We ran rev-vdW-DF2 on the reaction Rh(EtCp)(cod)* → Rh(cyclo[CCH2CH2CHCHCH2CH2CH])(EtCp)* + H* on Rh(211) (cod: 1,5-cyclooctadiene) and found that its breaking C-H bond distance at the TS is 1.57 Å, its modulus of the imaginary harmonic frequency of the transition structure on a rigid slab is 742 cm-1, its net Bader charge on the adsorbate in the activated complex is -0.18 e and its zero-point energy correction to the forward activation energy is -0.12 eV.

We ran rev-vdW-DF2 on the reaction CH3C(CH2)C(CH3)CH3* → dmbd* + H* on Ru(10-11) (dmbd: 2,3-dimethylbutadiene) and found that its breaking C-H bond distance at the TS is 1.43 Å, its modulus of the imaginary harmonic frequency of the transition structure on a rigid slab is 638 cm-1, its net Bader charge on the adsorbate in the activated complex is -0.41 e and its zero-point energy correction to the forward activation energy is -0.12 eV.

When the reaction cyclo[CCCHCHCHCH]* → cyclo[CCCCHCHCH]* + H* on Mo(321) is calculated with rev-vdW-DF2, the breaking C-H bond distance at the TS is 1.53 Å, the modulus of the imaginary harmonic frequency of the transition structure on a rigid slab is 1132 cm-1, the net Bader charge on the adsorbate in the activated complex is -1.97 e and the zero-point energy correction to the forward activation energy is -0.19 eV.